Calculated properties

1. Ag₄SbSe₄ in C2/m: hybrid DFT (HSE06) (remark: doubtful) electronic density of states near the Fermi level (within about 0.2 eV) 0.213 states/eV per atom
2. Co₂AlGe in Fm3̄m, neutral antisite Al on the Ge sublattice (Al_{Ge}), 32-atom cell, from the pure elements: PET-OMat-S (machine-learned potential) formation energy E_f -1.15 eV
3. Ca₂BiAs in P4/mmm, neutral Bi vacancy (V_{Bi}), 32-atom cell, from the pure elements: r2SCAN+rVV10 formation energy E_f 1.23 eV
4. (010) Mn₃ReO₆ surface in P2₁/c, 7.8 Å film: DFT (r2SCAN) (remark: not the ground state; doubtful) magnetic moment per atom 1.27 μ_B/atom
5. EuAuZn₂Ge in Fmm2: DFT (PBEsol) bulk elastic modulus 83 GPa
6. SbGaTe₃ in P1̄: rVV10 electronic density of states near the Fermi level (within about 0.4 eV) 0.233 states/eV per atom
7. (100) YWN₃ surface in Ama2, 5.6 Å film: HSEsol EA 2.29 eV
8. Cs₂CdS₂ in Ibam, substitutional Zn on the Cd site (Zn_{Cd}), 1 in 6: DFT (r2SCAN) energy of substitution -0.23 eV
9. Cs₃RbCd₂Sn₂Te₈ in P222: PET-MAD-S 1.6+D3(BJ) (machine-learned potential) modulus of rigidity (Hill average) 11.38 GPa, VRH Young's modulus 28.59 GPa, highest Γ-point phonon frequency of the simulation cell 194.9 1/cm, excess enthalpy over a mechanical mixture of I4̄2m Rb₂CdSnTe₄ and I4̄2m Cs₂CdSnTe₄ 2.118 meV atom⁻¹, Hill-averaged Poisson ratio 0.256, polycrystalline longitudinal sound velocity 2.542 km/s
10. YAlO3 in Pnma, Ta substituting for Y, 1 in 8: hybrid DFT (HSE06) (remark: doubtful) maximum local spin moment 1.121 μ_B
11. La₂AuZn₄Al₃ in P4̄m2, substitutional Sn on the Al site (Sn_{Al}) (5-fold site), 1 in 12: DFT (r2SCAN) electronic density of states near the Fermi level (within about 0.4 eV) 0.426 states/eV per atom
12. Nb₅VMo₆Si₄ in C2: DFT (r2SCAN) ΔHf -0.45 eV per atom
13. PtSTe in P2₁/m: vdW-DF2 electronic density of states near the Fermi level (within about 0.2 eV) 0.304 states/eV per atom
14. InSn₃Se₄ in P4/mmm, neutral Se vacancy (V_{Se}) (next to 6 Sn), 32-atom cell: DFT (PBEsol) electronic density of states near the Fermi level (within about 0.4 eV) 0.253 states/eV per atom
15. In₈TeS₂Se₅ in P3m1, substitutional Cl on the S site (Cl_{S}) (site 1 of 2), 1 in 6: r2SCAN+D3(BJ) energy of substitution 0.82 eV
16. Ti₂W₂Ru₆CoNi₅ in I4̄2m: DFT (PBEsol) ΔHf -0.22 eV per atom
17. tungsten diarsenide in C2/m, substitutional Te on the W site (Te_{W}), 1 in 12: hybrid DFT (HSE06) (remark: doubtful: it includes the strain energy of another functional's geometry) energy of substitution 3.70 eV
18. (001) lithium superoxide surface in Pa3̄, 4.8 Å film: DFT (r2SCAN) workfunction 5.59 eV
19. (110) CaLaCuGa surface in F4̄3m, 12.8 Å film: HSE12s (remark: doubtful: it includes the strain energy of another functional's geometry) surface formation energy 0.82 J m-2
20. SnP₂O₆F₂ in P3̄, sheet, 2 layers: DFT (r2SCAN) calculated energy gap 5.56 eV
21. KNaZnCdBiSb in Cm: DFT (LDA) electronic density of states near the Fermi level (within about 0.4 eV) 0.083 states/eV per atom
22. ZrMnGe in I4/mmm: r2SCAN+rVV10 ΔHf -0.70 eV per atom
23. (110) FePt₂Zn surface in P4/mmm, 9.8 Å film: hybrid DFT (HSE06) workfunction 4.68 eV
24. Mg₂VI₆ in P1̄, substitutional S on the I site (S_{I}) (next to 3 Mg), 1 in 24: HSE06+D3(BJ) (remark: doubtful) calculated maximum bandgap in the neighbourhood of the Fermi energy 1.228 eV
25. Hg6ZnSe3Te4 in Cm, neutral Se-on-Hg antisite (site 5 of 6), 42-atom cell, from the pure elements: DFT (r2SCAN) formation energy E_f 1.39 eV
26. Ca₂PdAu in P4/mmm: DFT (r2SCAN) electronic density of states near the Fermi level (within about 0.4 eV) 0.438 states/eV per atom
27. TiGaF₅ in C2/c, neutral Ga vacancy (V_{Ga}), 28-atom cell, from the pure elements: DFT (r2SCAN) (remark: doubtful: it includes the strain energy of another functional's geometry) formation energy E_f 0.90 eV
28. Cs2WSBr5 in I4mm: r2SCAN+SOC (remark: doubtful: the average over energy may be far from the value at the Fermi level itself, and can even change the other way) electronic density of states near the Fermi level (within about 0.4 eV) 0.341 states/eV per atom
29. MnSnS₄ in P2/m: r2SCAN+rVV10 electronic density of states near the Fermi level (within about 0.2 eV) 0.084 states/eV per atom, degree of spin polarisation around EF 8.60 %, maximum local spin moment 3.279 μ_B
30. Hf₃Ti₂Se₁₀ in C2/m, sheet, 1 layer: PET-OMAD-S (machine-learned potential) (remark: doubtful: it includes the strain energy of another functional's geometry) ΔHf -1.22 eV per atom
31. GaAlS₃, sheet: hybrid DFT (HSE06) EA 3.48 eV
32. BaPtBi in P6̄m2, substitutional K on the Ba site (K_{Ba}), 1 in 8: r2SCAN+SOC (remark: doubtful: it includes the strain energy of another functional's geometry) energy of substitution 1.82 eV